Q: What does r2SCAN meta-GGA give for hexagonal TiNbCP (space group P63mc) (remark: metallic, and in good metals electrons carry most of the heat)?
A: The bulk over shear modulus is 1.44, the longitudinal sound speed is 8.44 km/s, the transverse sound speed is 5.07 km/s, the mean sound speed is 5.61 km/s, the Debye temperature is 709 K and the minimum lattice thermal conductivity is 1.9 W/(m K).